monoclinic ZrO₂, Nb_{Zr}–Mg_{Zr} pair, charge -2, spin 1/2, about C1 symmetry, nucleus: Nb with 7 O at 1.99 to 2.28 Å, part of the defect and with the most spin | HSE06 (remark: transition-metal guests' couplings missed their lab check; the orbital term is left out, and may be large) | anisotropic hyperfine constant b of ⁹³Nb (A∥ = a + 2b) 103 MHz
monoclinic HfO₂, Nb_{Hf}–Al_{Hf} pair, charge -1, spin 1/2, about C1 symmetry, nucleus: Nb with 7 O at 2.02 to 2.25 Å, part of the defect and with the most spin | r²SCAN on HSE06 geometries (remark: transition-metal guests' couplings missed their lab check; the orbital term is left out, and may be large; in a test radical the isotropic part was over 25% off the all-electron value) | anisotropic hyperfine constant b of ⁹³Nb (A∥ = a + 2b) 95.4 MHz